Computed values

[DFT-r2SCAN] cuprostibite (Cu2Sb): density = 8.53 g/cm³, energy above competing phases = 31 meV/atom, cohesive energy = 3.41 eV/atom, states at Fermi level = 0.27 per eV per atom [observed: density 8.339 g/cm³]
[DFT-r2SCAN] Pt3Ag (space group Cmmm): shear modulus = 73 GPa, Young's modulus = 197 GPa
[r2SCAN+rVV10] CdZnTeSe(01-18) (space group R3m, No. 160): surface energy = 0.5 J/m²
[DFT-r2SCAN] Be3ZnPo4 (space group P-43m, No. 215): electronic permittivity by r2SCAN = 8.99
[r2SCAN+rVV10] Ba2Ge2Te (space group I-42d, No. 122): density = 4.57 g/cm³, energy above competing phases = 193 meV/atom, cohesive energy = 4.05 eV/atom
[DFT-r2SCAN] Dy2O3(11-20) (space group R-3c, No. 167): surface energy = 1.6 J/m²
[DFT-r2SCAN] La2Co (space group I4/mcm): bulk modulus = 39 GPa
[DFT-r2SCAN] Dy3SbO6 (space group I2_13, No. 199): shear modulus = 52 GPa, Young's modulus = 137 GPa
[r2SCAN0] ScAlO3 perovskite (space group Pnma, No. 62): calculated least direct gap = 7.97 eV, density = 4.37 g/cm³, energy above competing phases = 15 meV/atom [observed: density 4.28 g/cm³ (perovskite)]
[DFT-r2SCAN] ScTaC2 (space group R-3m, No. 166): net magnetic moment = 0.0 μB per atom
[DFT-r2SCAN] NiAs-type NiTe (space group P63/mmc): shear modulus = 34 GPa, Young's modulus = 85 GPa
[DFT-r2SCAN] K3ScF6 (space group Ia-3, No. 206): calculated band gap = 6.8 eV
[r2SCAN+rVV10] Mo2Re3O2N8H5 (space group Cm, No. 8): density = 8.18 g/cm³, energy above competing phases = -16 meV/atom
[DFT-HSE06] WMoP2N2 (space group Pmc21): formation energy = -0.5 eV per atom
[vdW-DF-cx] LaBi3S8 (space group Cm): net magnetic moment = 0.0 μB per atom
[DFT-r2SCAN] Sc6Ti3C8 (space group P-31m, No. 162): shear modulus = 92 GPa, Young's modulus = 232 GPa